1. D022 NbPd3, neutral Pd vacancy defect (VPd), 2b position, fractional coordinates (0, 0, 0.5), palladium-rich conditions: DFT (r2SCAN) unrelaxed formation energy 1.98 eV, change of net moment 0.0 μB
2. Sc6TeO12 [R-3], neutral Sc vacancy defect (VSc), Sc-rich limit: DFT (r2SCAN) unrelaxed formation energy 15.62 eV, change of net moment 1 μB